Calculated properties

a free-standing (010) film of 6 cation layers cut from brookite (Pbca) TiO2, indexed on a 9.2 × 5.4 × 5.1 Å cell, with 2 HF taken up on each face per 47 Å² cell by LDA on r2SCAN+rVV10 geometries (remark: not checked against measurements; these methods wrongly put other TiO2 phases below rutile) → energy relative to bulk rutile (P42/mnm) and isolated HF at 0 K -25.2 meV per cation, parent-crystal energy referenced to the bulk P42/mnm rutile phase -31.7 meV per cation
(101) surface of α-cristobalite SiO₂ with 4.9 Q³ silanols/nm², band of the Si-O stretch of OH bonded to Si (mixed with the bend of OH bonded to Si; motion of the slab's own bonds; one mode per cell) at the reacting site before the step Hf-O-H* + Zr(NMe2)4 → Hf-O-Zr(NMe2)3* + HNMe2 (earlier: HfCl4 binds at O-H and loses Cl as HCl, then H2O replaces the grafted group's Cl with OH, releasing HCl (three times)), 1.6 nm² cell by r2SCAN+rVV10 (remark: such values missed their lab check in r2SCAN+rVV10) → vibrational frequency in the harmonic approximation 934 cm^-1
HfZrO4 (space group P21), Mn on Zr's site, an ordered alloy, with the pure elements as reservoirs by DFT-HSE06 (remark: a hybrid suits this metal reservoir poorly; not checked against measurements) → formation energy with the Fermi level at midgap 5.36 eV, thermodynamically stable charge state at EF = E_VBM + Eg/2 -2 e, E_f(q = +2, EF = E_VBM) 5.48 eV, E_f(q = +1, EF = E_VBM) 5.74 eV, E_f(q = 0, EF = E_VBM) 6.61 eV, E_f(q = -1, EF = E_VBM) 8.40 eV
the reaction CH3N(C)CH2CNCH* → CH3N(C)CH2CNC* + H* on Co(0001) by harmonic transition-state theory on optB88-vdW//rev-vdW-DF2 (remark: the same calculation in rev-vdW-DF2 missed its lab check on barriers) → log10 of the forward rate constant in s⁻¹ at 200 °C 11.2, log10 of the forward rate constant in s⁻¹ at 300 °C 11.6, log10 of the forward rate constant in s⁻¹ at 400 °C 11.8, log10 of the site-normalized backward rate constant in s⁻¹ at unit coverages, 300 °C 8.7